DFT results

Calculations on WCu3 intermetallic (space group Pmm2) with GGA-PBEsol yield a density of states within about 0.2 eV of the Fermi level of 0.571 states/eV per atom, a mean Fermi velocity of 3.337 10⁵ m/s, a Drude plasma energy (mean over directions) of 4.605 eV and a resistivity times mean free path, ρλ (mean over directions) of 12.38 10⁻¹⁶ Ω m².
With HSE12s, we obtain for TaNbP2 (tantalum niobium phosphide) (space group Pmm2) a density of states within about 0.2 eV of the Fermi level of 0.071 states/eV per atom, a shear modulus (Hill average) of 130.4 GPa, a Young's modulus (Hill average) of 326.8 GPa, a Poisson's ratio (Hill average) of 0.253, a longitudinal speed of sound in a polycrystal of 6.638 km/s and a transverse speed of sound in a polycrystal of 3.816 km/s.
Calculations on RbNa2SbO4 (space group I-42m) (biaxially strained by +2% in the (001) plane) with HSE06 hybrid DFT yield a calculated smallest direct gap of 4.393 eV.
With PET-OMat-S (machine-learned potential), we obtain for CuAgSb (space group P4/nmm) an energy of formation of 0.1 eV per atom.
With HSE06 hybrid DFT, we obtain for PtAl (space group C2/m) a density of states within about 0.2 eV of the Fermi level of 0.155 states/eV per atom and a mean Fermi velocity of 8.938 10⁵ m/s.
With GGA-PBEsol, we obtain for FeCuN (space group P4/nmm) (at 8 GPa) a density of states within about 0.2 eV of the Fermi level of 0.813 states/eV per atom, a spin polarisation near the Fermi level of -46.80 % and a largest spin moment on one atom of 1.666 μB.
With optB88-vdW, we obtain for Pt3TeSe5 (space group P3m1) a density of states within about 0.2 eV of the Fermi level of 0.300 states/eV per atom.
With HISS, we obtain for RuAu (space group P4/nmm) a calculated band gap of 0.0 eV.
Calculations on Ta2V3W intermetallic (space group R-3m) with GGA-PBEsol yield a resistivity at 300 K of 16 μΩ cm.
Calculations on K3ZnF6 (space group P-1) (+3% biaxial strain in the (001) plane) with GGA-PBEsol yield an energy relative to the unstrained cell of 0.948 meV/atom and a mean in-plane stress, positive in tension of 0.243 GPa.
With HSE06 hybrid DFT, we obtain for TiGa2Al3 intermetallic (space group P-4m2) a density of states within about 0.2 eV of the Fermi level of 0.263 states/eV per atom.
With GGA-PBEsol, we obtain for BaPdCdGa (space group R3m) a density of states within about 0.2 eV of the Fermi level of 0.605 states/eV per atom and a mean Fermi velocity of 4.792 10⁵ m/s.
With GGA-PBEsol, we obtain for Hg2Zn3S4Se (space group R3m) a lowest optical phonon at the zone centre (negative if imaginary) of 19.59 cm⁻¹.
Calculations on TaWMo2N4 (tantalum tungsten molybdenum nitride) (space group P-3m1) with SevenNet-0 (machine-learned potential) yield a volume of 10 Å³ per atom.
Calculations on Hf2GaN (space group P63/mmc) with r2SCAN meta-GGA yield a volume of 15 Å³ per atom.
Calculations on MgIn2SnO6 (space group P-3m1) with DD-RSH-CAM+SOC yield a calculated band gap of 2.4 eV.